With r2SCAN, we obtain for Zn28In (space group I-43m) a L* of 95, an a* (CIELAB colour) of 0.00, a b* value of -1 and a chroma C* of 1.

Calculations on BaZn3Ge2 (space group C2/m) with r2SCAN yield a 450 nm reflectance of 57 %, a 550 nm reflectance of 56 %, a 633 nm reflectance of 53 % and a 650 nm reflectance of 53 %.